Calculated properties

* CeMoO$_4$Cl [C2/m, No. 12]: HSE06 calculated bandgap 2.71 eV
* Sr$_8$PbZn$_{15}$O$_{24}$ [Pmm2, No. 25]: HSE06 calculated bandgap 2.23 eV